Simulation summary

DFT (r2SCAN) gives RbMnBi [P4/nmm] a T<sub>MFA</sub> of 691 K, a Curie-Weiss temperature θ<sub>CW</sub> of -1020 K, an energy span of the magnon dispersion of 75 meV and a minimum spin-wave velocity of 4.6 km/s.
r²SCAN+rVV10 gives monoclinic InVTe<sub>3</sub> [P2<sub>1</sub>/m, monoclinic] a T<sub>MFA</sub> of 1320 K, a Curie-Weiss temperature θ<sub>CW</sub> of 1300 K, an energy span of the magnon dispersion of 545 meV and a maximum magnon velocity of 13 km/s.
r²SCAN+U predicts that triclinic Ti<sub>2</sub>V<sub>2</sub>O<sub>7</sub> [P1, triclinic] has a T<sub>MFA</sub> of 614 K, a Curie-Weiss temperature θ<sub>CW</sub> of 614 K and an energy span of the magnon dispersion of 317 meV.
r²SCAN+U predicts that monoclinic Mn<sub>2</sub>PaF<sub>11</sub> [C2/c, monoclinic] has a T<sub>MFA</sub> of 32 K, a Curie-Weiss temperature θ<sub>CW</sub> of -32 K, an energy span of the magnon dispersion of 1.6 meV and a maximum magnon velocity of 0.53 km/s.